DFT results

With HSE06, we obtain for a substitutional antimony impurity at the titanium site in D022 titanium trialuminide (with 20% antimony) an electronic density of states near the Fermi level (within about 0.4 eV) of 0.299 states/eV per atom.
With r2SCAN, we obtain for intermetallic TiCoPtAl in I$\bar{4}$m2 an arithmetic mean of the Voigt and Reuss shear moduli of 86.78 GPa, a Young's modulus (Voigt–Reuss–Hill average) of 228.2 GPa, a C$_{11}$ of 269.4 GPa, a C$_{12}$ of 172.2 GPa, a C$_{13}$ of 164.6 GPa and a C$_{33}$ of 308.6 GPa.
Calculations on a (010) slab of ordered GeS$_{0.5}$Se$_{0.25}$Te$_{0.25}$ in P2$_{1}$/m (t$_{film}$ = 5.9 Å) with WC yield a calculated E$_{g}$ (direct) of 0.685 eV.
With LDA, we obtain for the (010) surface of Mg2SSe in Pmmn (21.3 Å film) a calculated bandgap energy of 1.75 eV.
With r2SCAN, we obtain for a (11$\bar{2}$0) slab of SrRuOsO$_{6}$ (strontium ruthenium osmium oxide) in P312 (t$_{film}$ = 5.3 Å) a CBM depth below vacuum of 3.68 eV.
Calculations on the (001) surface of CaNbO3 in Pnma (10.9 Å film) with PBEsol yield a surface energy γ of 1.34 J m⁻².
Calculations on a neutral Y vacancy (site 2 of 3) in Y2Se3 in C2/m (30-atom cell) with HSE06 yield a calculated largest energy gap near the Fermi level of 2.092 eV and a calculated E$_{gap}$ (HOMO-LUMO) of 0.000 eV.
With PET-MAD-S 1.6 (machine-learned potential), we obtain for a neutral vacant hafnium site (site 3 of 4) in Hf$_{4}$Zr$_{2}$C$_{3}$N$_{3}$ in Pmm2 (pure-element reservoirs, 24-atom supercell) a defect formation enthalpy ΔH$_{f}$ of 6.14 eV.
Calculations on Li2H2Zn2C2SeO7 in Pm (middle pair) with r²SCAN+D4 yield an energy change ΔE on forming the pair from isolated defects of 0.290 eV.
Calculations on neutral antisite gold on the tin sublattice in intermetallic Pd$_{9}$AuSn$_{2}$ in P4/mmm (supercell of 24 atoms) with r²SCAN+D3(BJ)-ATM yield an electronic density of states near the Fermi level (within about 0.4 eV) of 0.776 states/eV per atom.
Calculations on the (010) surface of LaPd2Sn2 in C2/m (6.8 Å film) with PET-OMat-S (machine-learned potential) yield a surface energy γ of 1.02 J m⁻².
With rev-vdW-DF2, we obtain for intermetallic CaYPd$_{6}$ in P$\bar{6}$m2 an electronic density of states near the Fermi level (within about 0.4 eV) of 0.756 states/eV per atom.